Calculated properties

Crystal & System & Method & Remark & Result \\
\hline
amorphous In-Ga-Zn oxide (In:Ga:Zn = 2:1:1) & O atom (neighbours Ga at 1.86 Å (which has 4 O), Ga at 1.87 Å (4 O), In at 2.12 Å (6 O)), defect-free, quenched sample 2, 1 eV broadening, energy scale calibrated to ZnO's measured peak & r2SCAN with a full core hole & not checked against measurements; a learned potential made the glass & O K-edge σ_abs at peak 1 of 3 0.99 Mb; absolute height of the 2nd of 3 peaks in the oxygen K-edge absorption spectrum 1.13 Mb; absolute height of the 3rd of 3 oxygen K-edge absorption peaks 0.39 Mb \\
amorphous In-Ga-Zn oxide (In:Ga:Zn = 10:1:1) & O atom (neighbours Ga at 1.89 Å (which has 5 O), In at 2.16 Å (6 O), In at 2.26 Å (6 O), In at 2.33 Å (6 O)), defect-free, quenched sample 3, 1 eV broadening, energy scale calibrated to ZnO's measured peak & r2SCAN with a full core hole & not checked against measurements; a learned potential made the glass & O K-edge σ_abs at peak 1 of 4 0.93 Mb; absolute height of the 2nd of 4 peaks in the oxygen K-edge absorption spectrum 0.80 Mb; absolute height of the 3rd of 4 oxygen K-edge absorption peaks 0.57 Mb; oxygen K-edge X-ray absorption cross section at peak 4 of 4 0.39 Mb \\
amorphous 1:2:1 indium-gallium-zinc oxide & O atom (neighbours Ga at 1.77 Å (which has 4 O), Zn at 2.01 Å (5 O), In at 2.06 Å (6 O)), no defects, quench #4, broadening = 1 eV, energy calibrated to expt. ZnO peak & r2SCAN with half a core hole & not checked against measurements; a learned potential made the glass & O K-edge σ_abs at peak 1 of 4 0.98 Mb; absolute height of the 2nd of 4 peaks in the oxygen K-edge absorption spectrum 0.94 Mb; absolute height of the 3rd of 4 oxygen K-edge absorption peaks 0.67 Mb; oxygen K-edge X-ray absorption cross section at peak 4 of 4 0.47 Mb \\
amorphous InGaZnO4 & mean spectrum of 8 random O atoms, defect-free, quenched sample 2, 1 eV broadening, energy scale calibrated to ZnO's measured peak & r2SCAN with a full core hole & not checked against measurements; a learned potential made the glass & O K-edge σ_abs at peak 1 of 2 0.91 Mb; absolute height of the 2nd of 2 peaks in the oxygen K-edge absorption spectrum 0.84 Mb \\
amorphous Ga2O3 (a-Ga2O3) & O atom (neighbours Ga at 1.86 Å (which has 5 O), Ga at 1.88 Å (4 O), Ga at 1.90 Å (5 O)), defect-free cell from quench 4, reconstructed into a lower-energy geometry, 1 eV spectral smearing, energy scale anchored to the experimental peak of ZnO & r2SCAN with a full core hole & not checked against measurements; a learned potential made the glass & O K-edge σ_abs at peak 1 of 3 0.85 Mb; absolute height of the 2nd of 3 peaks in the oxygen K-edge absorption spectrum 1.39 Mb; absolute height of the 3rd of 3 oxygen K-edge absorption peaks 0.60 Mb \\
amorphous 1:1:2 indium-gallium-zinc oxide & O atom (neighbours Ga at 1.80 Å (which has 4 O), Zn at 1.96 Å (4 O), Zn at 1.96 Å (4 O)), no defects, quench #2, broadening = 1 eV, energy calibrated to expt. ZnO peak & LAK with a full core hole on r2SCAN geometries & not checked against measurements; a learned potential made the glass & O K-edge σ_abs at peak 1 of 4 1.09 Mb; absolute height of the 2nd of 4 peaks in the oxygen K-edge absorption spectrum 0.95 Mb; absolute height of the 3rd of 4 oxygen K-edge absorption peaks 0.45 Mb; oxygen K-edge X-ray absorption cross section at peak 4 of 4 0.42 Mb \\
amorphous 4:1:1 indium-gallium-zinc oxide & O atom (of a hydroxyl; neighbours In at 2.12 Å (which has 6 O), In at 2.12 Å (5 O), In at 2.38 Å (6 O); H at 0.978 Å; 0.98 Å from the defect) at interstitial H (charge +1; as a hydroxyl; nearest metals In at 2.3 Å, In at 2.6 Å, Zn at 2.6 Å, In at 2.6 Å and In at 2.8 Å), spectral broadening 1 eV, measured ZnO peak used as the energy calibration standard & r2SCAN with half a core hole & not checked against measurements; a learned potential made the glass & O K-edge σ_abs at peak 1 of 2 1.05 Mb; absolute height of the 2nd of 2 peaks in the oxygen K-edge absorption spectrum 1.26 Mb \\
amorphous In2O3 (a-In2O3) & O atom (neighbours In at 2.03 Å (which has 5 O), In at 2.19 Å (6 O), In at 2.21 Å (6 O), In at 2.22 Å (5 O); 2.58 Å from the defect) at an O vacancy (charge +2; the missing O was bonded to 4 In; nearest metals In at 1.9 Å, In at 2.3 Å, In at 2.6 Å, In at 2.8 Å and In at 3.0 Å), spectral broadening 1 eV, measured ZnO peak used as the energy calibration standard & r2SCAN with a full core hole & not checked against measurements; a learned potential made the glass & O K-edge σ_abs at peak 1 of 2 1.12 Mb; absolute height of the 2nd of 2 peaks in the oxygen K-edge absorption spectrum 0.99 Mb \\
amorphous 1:1:4 indium-gallium-zinc oxide & O atom (neighbours Zn at 2.05 Å (which has 4 O), In at 2.06 Å (5 O), In at 2.12 Å (6 O), In at 2.16 Å (6 O)), no defects, quench #4, broadening = 1 eV, energy calibrated to expt. ZnO peak & r2SCAN with half a core hole & not checked against measurements; a learned potential made the glass & O K-edge σ_abs at peak 1 of 2 0.94 Mb; absolute height of the 2nd of 2 peaks in the oxygen K-edge absorption spectrum 1.01 Mb \\
amorphous ternary oxide containing indium and zinc in a mole ratio of 1 to 3 & O atom (neighbours Zn at 1.95 Å (which has 3 O), Zn at 1.98 Å (4 O), In at 2.09 Å (5 O), In at 2.13 Å (6 O); 2.78 Å from the defect) at an O vacancy (charge 0; the missing O was bonded to 2 In and 2 Zn; nearest metals Zn at 1.6 Å, In at 2.0 Å, Zn at 2.2 Å, In at 2.6 Å and Zn at 2.7 Å), spectral broadening 1 eV, measured ZnO peak used as the energy calibration standard & r2SCAN with half a core hole & not checked against measurements; a learned potential made the glass; it may ionize in a larger cell & O K-edge σ_abs at peak 1 of 2 0.76 Mb; absolute height of the 2nd of 2 peaks in the oxygen K-edge absorption spectrum 1.15 Mb \\
amorphous 5:1:6 indium-gallium-zinc oxide & O atom (neighbours Zn at 1.96 Å (which has 4 O), Zn at 1.99 Å (4 O), In at 2.05 Å (5 O); 3.53 Å from the defect) at an O vacancy (charge 0; the missing O was bonded to 2 In and 1 Ga; nearest metals Ga at 1.5 Å, In at 1.8 Å, Zn at 3.2 Å, In at 3.3 Å and Zn at 3.4 Å), spectral broadening 1 eV, measured ZnO peak used as the energy calibration standard & LAK with a full core hole on r2SCAN geometries & not checked against measurements; a learned potential made the glass; includes a lasting rearrangement of the glass & O K-edge σ_abs at peak 1 of 4 0.95 Mb; absolute height of the 2nd of 4 peaks in the oxygen K-edge absorption spectrum 0.79 Mb; absolute height of the 3rd of 4 oxygen K-edge absorption peaks 0.49 Mb; oxygen K-edge X-ray absorption cross section at peak 4 of 4 0.46 Mb \\
amorphous In-Ga-Zn oxide (In:Ga:Zn = 1:3:6) & O atom (neighbours Ga at 1.85 Å (which has 4 O), Ga at 1.85 Å (4 O), Zn at 2.02 Å (3 O); 3.46 Å from the defect) at an O vacancy (charge 0; the missing O was bonded to 1 Ga and 2 Zn; nearest metals Ga at 1.5 Å, Zn at 1.6 Å, Zn at 2.6 Å, Ga at 2.9 Å and Zn at 3.7 Å), 1 eV broadening, energy scale calibrated to ZnO's measured peak & r2SCAN with a full core hole & not checked against measurements; a learned potential made the glass; includes a lasting rearrangement of the glass & O K-edge σ_abs at peak 1 of 4 0.86 Mb; absolute height of the 2nd of 4 peaks in the oxygen K-edge absorption spectrum 1.13 Mb; absolute height of the 3rd of 4 oxygen K-edge absorption peaks 0.42 Mb; oxygen K-edge X-ray absorption cross section at peak 4 of 4 0.38 Mb \\
amorphous In-Ga oxide (In:Ga = 3:1) & O atom (neighbours Ga at 1.85 Å (which has 4 O), In at 2.24 Å (6 O), In at 2.25 Å (5 O)), defect-free, quenched sample 3, 1 eV broadening, energy scale calibrated to ZnO's measured peak & r2SCAN with a full core hole & not checked against measurements; a learned potential made the glass & O K-edge σ_abs at peak 1 of 2 1.08 Mb; absolute height of the 2nd of 2 peaks in the oxygen K-edge absorption spectrum 0.83 Mb \\
amorphous 4:2:3 indium-gallium-zinc oxide & O atom (neighbours Zn at 1.90 Å (which has 4 O), Zn at 1.92 Å (4 O), Zn at 2.00 Å (4 O), Zn at 2.01 Å (5 O)), no defects, quench #1, broadening = 1 eV, energy calibrated to expt. ZnO peak & LAK with a full core hole on r2SCAN geometries & not checked against measurements; a learned potential made the glass & O K-edge σ_abs at peak 1 of 3 1.10 Mb; absolute height of the 2nd of 3 peaks in the oxygen K-edge absorption spectrum 1.03 Mb; absolute height of the 3rd of 3 oxygen K-edge absorption peaks 0.50 Mb \\
amorphous ternary oxide containing indium and gallium in a mole ratio of 1 to 1 & O atom (neighbours Ga at 1.83 Å (which has 4 O), In at 2.15 Å (6 O), In at 2.17 Å (6 O)), no defects, quench #3, broadening = 1 eV, energy calibrated to expt. ZnO peak & LAK with a full core hole on r2SCAN geometries & not checked against measurements; a learned potential made the glass & peak photoabsorption cross section in the single-peaked O K-edge spectrum 1.15 Mb \\
amorphous 5:1:3 indium-gallium-zinc oxide & O atom (neighbours Zn at 1.96 Å (which has 4 O), In at 2.18 Å (6 O), In at 2.19 Å (6 O), In at 2.20 Å (6 O)), no defects, quench #1, broadening = 1 eV, energy calibrated to expt. ZnO peak & r2SCAN with half a core hole & not checked against measurements; a learned potential made the glass & O K-edge σ_abs at peak 1 of 4 0.74 Mb; absolute height of the 2nd of 4 peaks in the oxygen K-edge absorption spectrum 0.85 Mb; absolute height of the 3rd of 4 oxygen K-edge absorption peaks 0.96 Mb; oxygen K-edge X-ray absorption cross section at peak 4 of 4 0.91 Mb \\
amorphous 2:1:2 indium-gallium-zinc oxide & O atom (of a hydroxyl; neighbours Zn at 1.92 Å (which has 4 O), In at 2.18 Å (5 O); H at 0.990 Å; 0.99 Å from the defect) at interstitial H (charge +1; as a hydroxyl; nearest metals Zn at 2.4 Å, In at 2.5 Å, Ga at 2.5 Å, Ga at 2.5 Å and Zn at 2.6 Å), spectral broadening 1 eV, measured ZnO peak used as the energy calibration standard & r2SCAN with half a core hole & not checked against measurements; a learned potential made the glass & peak photoabsorption cross section in the single-peaked O K-edge spectrum 1.60 Mb \\